Calculated properties

crystal  space group  system  functional  remark  result
O2Sn  -  2D sheet  rVV10  -  electron affinity 5.83 eV
GeO2Sn  Aem2, no. 39  -  GLLB-SC  -  hole mass (harmonic mean over directions) 1.145 m_e
Al5As2P3  R3m, no. 160  -  TPSS  doubtful: it includes the strain energy of another functional's geometry  formation energy -0.58 eV per atom
AlGaIn3Sb5  Cm, no. 8  under uniaxial strain of +1.5% in the [100] direction  PBEsol  -  calculated band gap 0.00 eV
HfO8TiZr2  P-42m, no. 111  under uniaxial strain of +3% in the [001] direction  HSE06  -  calculated band gap 4.98 eV
InPbSe  R-3m, no. 166  -  r2SCAN+rVV10  doubtful: it includes the strain energy of another functional's geometry  formation energy -0.22 eV per atom
Al2LaO6Y  I-42m, no. 121  under uniaxial strain of -2.4% in the [100] direction  HSE06@PBE  -  calculated smallest direct gap 5.288 eV
O6Sr2TiZr  P4mm, no. 99  -  PBE  -  calculated smallest direct gap 2.312 eV
O5SnW  Pmn21, no. 31  -  HSE06@PBE  -  calculated band gap 2.66 eV
AlMg  P2/m, no. 10  under uniaxial strain of +1% in the [001] direction, other dimensions fixed  MEAM (force field)  -  energy relative to the unstrained cell 0.537 meV/atom; uniaxial stress, positive in tension 0.857 GPa
Ge4Ni2PdPt  Pm, no. 6  -1.2% (001) biaxial strain  MACE-MPA-0 (machine-learned potential)  -  volume 15.0 Å³ per atom
MoReS2Se2  P3m1  -  LDA  -  density of states within about 0.2 eV of the Fermi level 0.461 states/eV per atom
SnGeN2  I-42d  at 6 GPa  PBE  -  volume 14.0 Å³ per atom
AlAs2Ga  P3m1, no. 156  -  PBE  -  volume 23.6 Å³ per atom
Al2BiO6Sc  P4/mmm, no. 123  -  LDA  -  mean electron effective mass 0.56 electron masses
TiW3O8  P2/m  -  rVV10  -  formation energy -2.31 eV per atom
fluorite-type CoSi2  Fm-3m, no. 225  -2.25% biaxial strain parallel to (111), zero out-of-plane strain  PET-OMAD-S (machine-learned potential)  without LO-TO splitting  highest zone-center phonon frequency 377 cm⁻¹
IrO6W  P4/mmm, no. 123  -0.5% (100) biaxial strain  PBE  -  volume 13.6 Å³ per atom
Hf2O6Zr  C222, no. 21  lattice parameters set to GeHf2O6 values  PBEsol  -  lowest optical phonon at the zone centre (negative if imaginary) -144.2 cm⁻¹
BiIn  Pmmn, no. 59  -2% (001) biaxial strain  r2SCAN+D4  doubtful: it includes the strain energy of another functional's geometry  energy relative to the unstrained cell 9.723 meV/atom
AsClMn2  P4mm, no. 99  +2.4% (001) biaxial strain  rev-vdW-DF2  -  net magnetic moment 0.00 μB per atom
FeMnNiPt  Pmmm, no. 47  +2% (001) biaxial strain  PBEsol  -  longest distance from Ni to its first shell of neighbours 2.633 Å; strain normal to the (001) plane -2.039 %
PtNi3Al4  R3  -0.5% uniaxial strain along [0001]  PBEsol  -  lattice constant a 6.594 Å; lattice constant c 8.065 Å; density 7.859 g/cm³; mean distance to the nearest neighbour 2.423 Å; shortest distance from Ni to its first shell of neighbours 2.413 Å; longest distance from Ni to its first shell of neighbours 2.880 Å
BiP6  C2/m, no. 12  under uniaxial strain of +1.5% in the [001] direction  r2SCAN  -  density of states within about 0.2 eV of the Fermi level 0.386 states/eV per atom
Mg2Sb  I4/mmm, no. 139  -  PBEsol  -  density 4.070 g/cm³; mean distance to the nearest neighbour 2.944 Å; lattice constant a 4.310 Å; lattice constant c 14.97 Å; mean distance from the Mg site to its first shell of neighbours 3.125 Å
AgW3  P2/m, no. 10  -  PET-MAD-S 1.6 (machine-learned potential)  -  shear modulus (Hill average) 102.0 GPa; Young's modulus (Hill average) 266.2 GPa; Poisson's ratio (Hill average) 0.305; longitudinal speed of sound in a polycrystal 4.644 km/s; transverse speed of sound in a polycrystal 2.458 km/s; elastic Debye temperature 323.2 K
SiSn  P63mc, no. 186  -  PBEsol  doubtful: the gap is so narrow that the bands may be crossed or inverted  calculated smallest direct gap 0.122 eV
CdSe  -  2D sheet  PET-OMAD-S (machine-learned potential)  without LO-TO splitting  highest zone-center phonon frequency 222 cm⁻¹
AlInN4Sc2  R-3m, no. 166  -  PET-OMat-S (machine-learned potential)  without LO-TO splitting  highest zone-center phonon frequency 651 cm⁻¹
HfO4Zr  P-4m2, no. 115  +3.6% biaxial strain parallel to (001), zero out-of-plane strain  WC  -  calculated smallest direct gap 3.696 eV
PbSe5Sn4  I4/mmm, no. 139  +1.2% (001) biaxial strain  PBEsol  -  lattice constant a 4.277 Å; lattice constant c 29.84 Å; density 6.551 g/cm³; mean distance to the nearest neighbour 2.964 Å; shortest distance from Sn to its first shell of neighbours 2.944 Å; longest distance from Sn to its first shell of neighbours 3.025 Å
HfW4Zr  F-43m, no. 216  +4.5% biaxial strain parallel to (001), zero out-of-plane strain  LDA  -  density of states within about 0.2 eV of the Fermi level 0.474 states/eV per atom